CSi2 (#8) | PBEsol | mean interatomic distance between carbon and its 4 nearest neighbouring atoms: 1.913 Å
ScHfSi (#194) | PBEsol | a-axis length: 4.660 Å | unit-cell parameter c: 5.726 Å | mass per unit volume: 7.756 g/cm3 | average distance from each atom to its closest neighbor: 2.748 Å | smallest interatomic separation: 2.691 Å
InGaS3 (R3c) | PBE (remark: doubtful: it includes the strain energy of another functional's geometry) | enthalpy of formation: -0.50 eV per atom
Si5GeN8 (Cc) | HSE06@PBE | calculated widest DOS gap near the Fermi level EF: 5.810 eV | calculated energy separation between the highest filled and lowest empty states: 5.810 eV
Ga3P2As(010) slab (#44), 17.8 Å thick film | SCAN (remark: doubtful: it includes the strain energy of another functional's geometry) | surface energy per unit area: 0.91 J m-2
Li2TaNbO6 (#38), neutral niobium antisite on the lithium site, 30-atom supercell, referenced to the pure elements | r²SCAN (remark: doubtful: it includes the strain energy of another functional's geometry) | E_form: 3.31 eV
BaSe2(010) slab (#15), 9.6 Å thick film | PBE | ionization potential (IP): 4.11 eV
MnFe6 (#12) | SevenNet-0 (machine-learned potential) (remark: without LO-TO splitting) | ω_max(Γ): 251 cm^-1
marcasite-type RuAs2 (Pnnm), (100) surface, 8.2 Å film | r²SCAN (remark: doubtful: it includes the strain energy of another functional's geometry) | surface energy per unit area: 2.17 J m-2
MnFe(110) slab (#123), 6.9 Å thick film | PBEsol (remark: doubtful) | average distance from each atom to its closest neighbor: 2.318 Å | z_max − z_min of the slab's atomic positions: 5.030 Å | smallest interatomic separation: 2.297 Å
LaCo2GeSi(100) slab (#107), 6.0 Å thick film | PBE | work function Φ: 3.82 eV
WAl4 (#1), neutral tungsten antisite on the aluminum site (site 6 of 7), 30-atom supercell | r²SCAN | average outward displacement of the defect's nearest neighbors: -0.020 Å | largest displacement magnitude among host-lattice atoms: 0.182 Å